DFT results

| formula | space group | functional | heat of formation [eV per atom] |
|---|---|---|---|
| NaCaAu2Sb2 | P3m1 | r2SCAN+rVV10 | -0.64 |
| ZnPS3 | C2/m | r2SCAN+D4 | -0.53 |
| CaFe2Ge2 | C2/m | r2SCAN | -0.30 |
| CsRhSn2S6 | P-31m | PBE | -0.70 |